| Formula | Space group | Method | Remark | Mean electron effective mass [electron masses] |
|---|---|---|---|---|
| BaScCuSe3 | P21/m | r²SCAN+D3(BJ)+SOC | - | 0.55 |
| HfSnPtSe6 | R3 | rVV10 | doubtful: the gap is so narrow that the bands may be inverted | 1.13 |
| In2Se5 | C2/m | LDA | - | 0.18 |
| KRbAl2As2O | P-1 | mBEEF | - | 0.35 |
| Ag2TlAlS4 | I-4 | r²SCAN | - | 0.17 |
| Ca2PdH4 | I4/mmm | r²SCAN | - | 0.24 |
| Ba3MgGe2 | Ibam | r²SCAN | doubtful: the gap is so narrow that the bands may be inverted | 0.26 |
| HgZnO2 | R-3m | r²SCAN+D3(BJ) | - | 0.35 |